Simulation summary

HISS gives a tetragonal Ti5PtZn2(100) slab (I4/mmm) (7.6 Å film) (remark: doubtful: it includes the strain energy of another functional's geometry) a surface energy σ of 1.96 J m⁻².
TM predicts that tetragonal Ca5PdAg4 (P4/mmm) has a density of electronic states g(E) within roughly 0.2 eV on either side of the Fermi level of 0.636 states/eV per atom.
WC gives tetragonal Ba2In5Ga3 (P-4m2) (remark: doubtful: it includes the strain energy of another functional's geometry) a ΔHf of -0.45 eV/atom.
DFT (PBEsol) predicts that monoclinic Ag3La2GaO6 (C2/m) has a hole effective mass mh* harmonically averaged over directions of 1.538 m0 and a maximum phonon frequency at Γ (simulation cell) of 601.6 1/cm.
DFT (PBEsol) predicts that GeSi2N4 (P21/m) has an orientationally averaged electronic relative permittivity εr,∞ of 4.547 and a directionally averaged long-wavelength refractive index of 2.132.
hybrid DFT (HSE06) gives cubic CeNiBi (F-43m) a largest single-site spin moment (m_max) of 0.991 Bohr magnetons.
HISS gives a tetragonal Mg4AgCu(100) slab (I422) (13.0 Å film) an E_vac − EF of 3.50 eV.
hybrid DFT (HSE06) gives a cubic Tl2ReCl6(111) slab (Fm-3m) (16.9 Å film) (remark: not the ground state) an average nearest-neighbor distance of 2.592 Å, a film thickness (nucleus to nucleus) of 14.34 Å and a minimum atomic pair distance r_min of 2.343 Å.